Calculated properties

Formula & Space group & Theory & Mean nearest-neighbour (NN) distance of zinc for a coordination number of 12 [Å] \\
\hline
Au3Zn8 & C2/m & r²SCAN & 2.757 \\